First-principles data

* S-covered Cu(111) at a coverage of 13.7 S atoms/nm², starting from the clean surface, 0.66 nm² surface cell: r²SCAN+rVV10 (remark: a rebuilt layer, which a real surface needn't reach; from a provisional projection) bond-averaged S–Cu ICOHP for added S with 5-fold Cu coordination and at least one bonded Cu more than 0.6 Å above it -1.78 eV, mean sulfur–copper bond order from ICOBI for added sulfur that is 5-fold coordinated by copper and sits over 0.6 Å below at least one of those atoms 0.24